- SbBr4Cl [Cmcm]: r2SCAN+D4 density 3.66 g/cm³, energy above competing phases 35 meV/atom
- NbBr5 [C2/m]: r2SCAN meta-GGA density 4.02 g/cm³, energy above competing phases -108 meV/atom, cohesive energy 3.21 eV/atom; vs experiment: NbBr5 (phase not stated): density 4.36 g/cm³
- orthorhombic Cs$_{2}$Te$_{3}$ [Cmc2$_{1}$]: r2SCAN meta-GGA density 4.58 g/cm³, energy above competing phases -25 meV/atom, cohesive energy 2.56 eV/atom
- hexagonal BaPtSb [P6$_{3}$/mmc]: r2SCAN meta-GGA density 8.41 g/cm³, energy above competing phases 7 meV/atom, cohesive energy 4.51 eV/atom, states at Fermi level 0.88 per eV per atom
- VCoGe [F-43m]: r2SCAN meta-GGA density 7.41 g/cm³, energy above competing phases -95 meV/atom, cohesive energy 4.80 eV/atom
- cubic Ti$_{3}$Pt$_{4}$As$_{4}$ [P-43m]: r2SCAN meta-GGA density 9.76 g/cm³, energy above competing phases 68 meV/atom, cohesive energy 5.20 eV/atom
- D022 VPt$_{3}$: DFT (PBE) density 17.64 g/cm³, energy above competing phases -12 meV/atom, cohesive energy 5.96 eV/atom, states at Fermi level 0.84 per eV per atom
- monoclinic Ba$_{2}$TcO$_{3}$(OH)$_{2}$ [P2/m]: r2SCAN meta-GGA density 5.63 g/cm³, energy above competing phases 105 meV/atom, cohesive energy 4.99 eV/atom
- NdSn4Sb4 [P-3m1]: DFT (PBEsol) density 6.87 g/cm³, states at Fermi level 0.31 per eV per atom
- tetragonal CsCuF$_{4}$ [I4/mcm]: r2SCAN meta-GGA density 3.83 g/cm³, cohesive energy 3.49 eV/atom
- rhombohedral TiNi$_{3}$ [R-3m]: DFT (PBE) density 7.90 g/cm³, energy above competing phases 7 meV/atom, cohesive energy 5.37 eV/atom, states at Fermi level 0.25 per eV per atom
- monoclinic NaGeAsO$_{5}$ [C2/c]: r2SCAN meta-GGA density 4.80 g/cm³, energy above competing phases 58 meV/atom, cohesive energy 4.41 eV/atom
- tetragonal Ca$_{2}$MnRuGe$_{2}$ [P4/nmm]: r2SCAN meta-GGA density 5.01 g/cm³, energy above competing phases 2 meV/atom, cohesive energy 4.18 eV/atom, states at Fermi level 0.23 per eV per atom
- DyPdGa2 [Cmcm]: DFT (PBE) density 9.07 g/cm³, energy above competing phases -37 meV/atom, states at Fermi level 0.43 per eV per atom
- monoclinic LiCaC$_{2}$N [Cm]: r2SCAN meta-GGA density 2.26 g/cm³, cohesive energy 5.26 eV/atom
- tetragonal Ba$_{4}$Mn$_{2}$Ti$_{3}$As$_{2}$O$_{9}$ [I4mm]: r2SCAN+rVV10 density 5.78 g/cm³, energy above competing phases 67 meV/atom, cohesive energy 5.92 eV/atom, states at Fermi level 0.07 per eV per atom